Computed values

When a-In-Si-O (In:Si = 14:1) containing an H_i defect (charge state q = +1, hydroxyl with r(O–In) = 2.19, 2.22, 2.32 Å and r(H···O) = 2.15 Å to the next O) is calculated with DFT-r2SCAN (remark: a learned potential made the glass; this method's wavenumbers just missed their lab check), the ν_O-H (harmonic) is 3695 cm⁻¹, the d(O–H) is 0.968 angstrom and the Bader charge of H is 0.57 e.